Computed values

DFT-r2SCAN gives Pd6GaBi (#123) a volume of 15.9 Å³ per atom.

DFT-r2SCAN predicts that NaSr2WO6 (#14) has a volume of 13.9 Å³ per atom.

DFT-r2SCAN predicts that ZrTiNi (#62) has a volume of 16.8 Å³ per atom.

r²SCAN+rVV10 predicts that Cs2MgU2Se6 (#12) has a volume of 33.8 Å³ per atom.

DFT-r2SCAN predicts that CeThN3H (#156) has a volume of 13.8 Å³ per atom.

DFT-r2SCAN gives BaAg6Sn6 (#71) a volume of 23.0 Å³ per atom.

DFT-r2SCAN predicts that W4Rh5Cu (#47) has a volume of 14.3 Å³ per atom.

DFT-r2SCAN predicts that NbNiZn (#194) has a volume of 13.7 Å³ per atom.

DFT-r2SCAN gives Co2Ni8Pt (#12) a volume of 11.0 Å³ per atom.

DFT-r2SCAN predicts that Zr3Pd7Si4 (#12) has a volume of 15.8 Å³ per atom.

r²SCAN+rVV10 gives Cm2SeCl4 (#15) a volume of 25.2 Å³ per atom.

r²SCAN+rVV10 predicts that Na3BaSr2Sb2As (#38) has a volume of 31.1 Å³ per atom.

r²SCAN+rVV10 gives C16H17F3N2O2 (#2) a volume of 9.0 Å³ per atom.

DFT-r2SCAN predicts that FePd5Te (#123) has a volume of 16.6 Å³ per atom.

DFT-r2SCAN gives MoNiPt2 (#59) a volume of 14.1 Å³ per atom.

DFT-r2SCAN gives Tc(SeO3)2 (#14) a volume of 15.9 Å³ per atom.